r2SCAN meta-GGA predicts that an O atom (bonded to 3 In and 1 Ga at 1.84 to 2.30 Å) in amorphous In-Ga oxide (In:Ga = 1:1) (defect-free, quenched sample 3) (remark: such values missed their lab check; a learned potential made the glass) has a ¹⁷O quadrupolar coupling constant C_Q of -2.12 MHz and a quadrupolar asymmetry parameter η_Q of 0.02.

LAK on r2SCAN geometries predicts that an O atom (bonded to 2 Ga and 1 Zn; 2.74 Å from the defect) at an O vacancy holding two H (charge +2; as one H on metal and a hydroxyl; the missing O was bonded to 2 Ga and 1 Zn; nearest metals Ga at 1.8 Å, Zn at 1.9 Å, Ga at 2.4 Å, In at 2.8 Å and Zn at 3.6 Å) in amorphous InGaZnO₄ quenched at 270 K/ps (remark: such values missed their lab check; a learned potential made the glass; includes a lasting rearrangement of the glass) has a ¹⁷O quadrupolar coupling constant C_Q of -4.94 MHz.

LAK on r2SCAN geometries predicts that an O atom (bonded to 1 In, 2 Ga and 1 Zn; 3.12 Å from the defect) at an O vacancy holding two H (charge +2; as one H on metal and a hydroxyl; the missing O was bonded to 2 In and 1 Ga; nearest metals In at 2.1 Å, In at 2.4 Å, Ga at 2.4 Å, Ga at 3.2 Å and Zn at 3.5 Å) in amorphous In-Ga-Zn oxide (In:Ga:Zn = 3:1:2) (remark: such values missed their lab check; a learned potential made the glass) has a ¹⁷O quadrupolar coupling constant C_Q of -2.63 MHz.

HSE06 on r2SCAN geometries predicts that an O atom (bonded to 2 In and 2 Ga; 2.78 Å from the defect) at an O vacancy (charge +2; the missing O was bonded to 2 In and 2 Ga; nearest metals In at 2.1 Å, Ga at 2.4 Å, Ga at 2.5 Å, In at 2.5 Å and Ga at 3.6 Å) in amorphous InGaO_x (In/Ga = 1/2) (remark: such values missed their lab check; a learned potential made the glass) has a ¹⁷O quadrupolar coupling constant C_Q of 4.15 MHz.

HSE06 on r2SCAN geometries gives an O atom (bonded to 2 In and 2 Zn; 2.86 Å from the defect) at an O vacancy holding one H (charge -1; as H on metal; the missing O was bonded to 2 In and 1 Ga; nearest metals In at 1.9 Å, In at 2.1 Å, Ga at 2.9 Å, In at 3.1 Å and Ga at 3.2 Å) in amorphous In-Ga-Zn oxide (In:Ga:Zn = 4:2:3) (remark: such values missed their lab check; a learned potential made the glass; it may ionize in a larger cell; metals trap two of the electrons, and in HSE06 such forms are almost never as stable as charge +1; includes a lasting rearrangement of the glass) a ¹⁷O quadrupolar coupling constant C_Q of -3.19 MHz.

HSE06 on r2SCAN geometries gives an O atom (bonded to 2 In and 1 Zn; 3.79 Å from the defect) at interstitial H (charge -1; as a hydroxyl; nearest metals Zn at 2.5 Å, Zn at 2.6 Å, In at 2.7 Å, In at 2.8 Å and Zn at 2.9 Å) in a-In–Ga–Zn–O with cation ratio In:Ga:Zn = 1:1:4 (remark: such values missed their lab check; a learned potential made the glass; it may ionize in a larger cell; metals trap two of the electrons, and in HSE06 such forms are almost never as stable as charge +1) a ¹⁷O quadrupolar coupling constant C_Q of 5.42 MHz.

r2SCAN meta-GGA gives an O atom (bonded to 1 Ga and 2 Zn at 1.84 to 1.94 Å) (the higher in coupling of 2 such) in a-In–Ga–Zn–O with cation ratio In:Ga:Zn = 1:1:2 (defect-free, quenched sample 6) (remark: such values missed their lab check; a learned potential made the glass) a ¹⁷O quadrupolar coupling constant C_Q of 5.44 MHz and a quadrupolar asymmetry parameter η_Q of 0.30.

LAK on r2SCAN geometries predicts that an O atom (bonded to 4 In; 3.14 Å from the defect) at interstitial H (charge +1; as a hydroxyl; nearest metals In at 2.5 Å, In at 2.6 Å, In at 2.9 Å, In at 3.1 Å and In at 3.3 Å) in glassy In₂O₃ (remark: such values missed their lab check; a learned potential made the glass; the structure isn't a minimum in HSE06; the sign means little, as η is near 1) has a ¹⁷O quadrupolar coupling constant C_Q of -1.67 MHz.